Calculated properties

When SbInF6 (R-3) is calculated with GW (G0W0 from r²SCAN), the computed direct band gap is 6.003 eV.

When TaNbS3Te (P3m1) is calculated with rVV10, the D_calc is 6.291 g/cm3, the average nearest-neighbour interatomic distance is 2.559 Å, the a is 3.459 Å, the c is 12.68 Å and the average distance from the Ta site to its 3 nearest neighbors is 2.474 Å.